Calculated properties

compound	space group	system	theory	result
orthorhombic NbRu3Al2(010) slab	Cmmm	19.1 Å thick film	PET-OMat-S (machine-learned potential)	specific surface energy 2.09 J m-2
monoclinic AgP2SbSe6	C2	freestanding sheet, 1-layer slab	r2SCAN+rVV10	E_vac − E_VBM 5.61 eV
trigonal Bi3TeSe2	P3m1	V_{Se} (q = 0) defect (site 3 of 4), 36 atoms per supercell	HSE06	calculated largest gap near EF 0.248 eV; calculated energy gap between occupied and unoccupied states 0.248 eV
rhombohedral GaAlAsSb(11-20) slab	R3m	8.4 Å thick film	GGA-PBE	E_vac − E_VBM 4.90 eV